First-principles data

monoclinic Pt2Pd2GeSi3 in Pm, no. 6; DFT (PBEsol); formation energy from the elements -0.64 eV per atom
TiAlP2 in P-4m2; DFT (PBE); formation energy from the elements -0.46 eV per atom
La2TiFeS6 in Fm-3m; DFT (PBE) (remark: doubtful: it includes the strain energy of another functional's geometry); formation energy from the elements -1.34 eV per atom
CsRbAgInBr6 in F-43m; r2SCAN meta-GGA (remark: doubtful: it includes the strain energy of another functional's geometry); formation energy from the elements -1.45 eV per atom
cubic LiHgCl3 (lithium mercury chloride) in Pm-3m, no. 221; TPSS (remark: doubtful: it includes the strain energy of another functional's geometry); formation energy from the elements -0.77 eV per atom
hexagonal NiO2 (nickel oxide) in P6_3/mmc, no. 194; vdW-DF2; formation energy from the elements -0.91 eV per atom
ScGaN2 in P4/mmm; DFT-LDA; formation energy from the elements -1.24 eV per atom
rhombohedral Ta2Nb3C5 (tantalum niobium carbide) in R-3m, no. 166; r2SCAN meta-GGA; formation energy from the elements -0.72 eV per atom
tetragonal ZnSnO2 (zinc tin oxide) in P4/nmm, no. 129; MACE-MPA-0 (machine-learned potential); formation energy from the elements -1.32 eV per atom
rhombohedral intermetallic NiMn in R-3m, no. 166; vdW-DF2 (remark: doubtful: it relaxed to a cell whose proportions differ from the given one's by over 8%); formation energy from the elements 0.01 eV per atom
orthorhombic Ni2P (nickel phosphide) in Pnma, no. 62; PET-OMat-S (machine-learned potential); formation energy from the elements -0.50 eV per atom; vs experiment: Ni2P (P-62m): formation enthalpy -44.17 kcal/mol (298 K)
monoclinic intermetallic TaCu in C2/m, no. 12; optB88-vdW; formation energy from the elements 0.27 eV per atom
monoclinic La2ScAlO6 (lanthanum scandium aluminum oxide) in C2/m, no. 12; DFT (PBEsol) (remark: doubtful: it includes the strain energy of another functional's geometry); formation energy from the elements -3.60 eV per atom
SnGeTe2 in P4/nmm; rev-vdW-DF2; formation energy from the elements 0.03 eV per atom
Ga2AlSb3 in P3m1, P3m1 order with 17% unlike pairs; RPBE (remark: doubtful: it includes the strain energy of another functional's geometry); formation energy from the elements -0.18 eV per atom
trigonal Bi5AsSe3Te3 in P3m1, no. 156; DFT-LDA (remark: doubtful: it includes the strain energy of another functional's geometry); formation energy from the elements -0.20 eV per atom